Calculated properties

PET-OMAD-S (machine-learned potential) predicts that Ru₃IrGa₄ in Im3̄m has a G_VRH of 90.11 GPa, an E_Hill of 236.7 GPa, a maximum zone-centre vibrational frequency of the computational cell of 257.4 cm-1, an energy of mixing ΔE_mix (reference states: IrGa and RuGa, both in space group Pm3̄m) of -33.98 meV atom⁻¹, a polycrystalline Poisson's ratio ν (Hill average) of 0.313 and a polycrystalline longitudinal elastic wave velocity vl of 5.258 km/s.

PET-MAD-S 1.6 (machine-learned potential) gives Li₂HgPbTe₄ in I4̄2m a G_VRH of 8.43 GPa, an E_Hill of 22.83 GPa, a C11 of 33.29 GPa, a C12 of 26.33 GPa, a C13 of 21.74 GPa and a C33 of 30.37 GPa.

PBEsol gives PbCdSn2Te4 in C2/m a G_VRH of 20.15 GPa, an E_Hill of 52.99 GPa, a polycrystalline Poisson's ratio ν (Hill average) of 0.315, a polycrystalline longitudinal elastic wave velocity vl of 3.208 km/s, a shear sound speed (polycrystalline) of 1.668 km/s and a Debye temperature from elastic constants of 177.7 K.

PET-OMat-S (machine-learned potential) predicts that CdHgZnTe3 in Cm has a G_VRH of 15.62 GPa, an E_Hill of 40.98 GPa, a polycrystalline Poisson's ratio ν (Hill average) of 0.312, a polycrystalline longitudinal elastic wave velocity vl of 3.042 km/s, a shear sound speed (polycrystalline) of 1.590 km/s and a Debye temperature from elastic constants of 163.3 K.